compound  symmetry  functional  result
Cs2ThI6  Fm-3m  r²SCAN+rVV10  electron density-of-states effective mass 6.4 m0; effective density of states for electrons at T = 300 K 4.1e+20 per cm³; spacing of the two lowest CBs 0.00 eV; mh 1.2 m0; hole DOS effective mass 4.9 m0; effective density of states for holes at T = 300 K 2.7e+20 per cm³
PbFCl-type EuIF  -  r²SCAN+rVV10  electron density-of-states effective mass 0.67 m0; effective density of states for electrons at T = 300 K 1.4e+19 per cm³; energy of the next same-spin conduction band above the lowest conduction band 0.00 eV; absolute energy difference between the majority- and minority-spin conduction band edges 0.35 eV; hole DOS effective mass 48 m0; effective density of states for holes at T = 300 K 8.4e+21 per cm³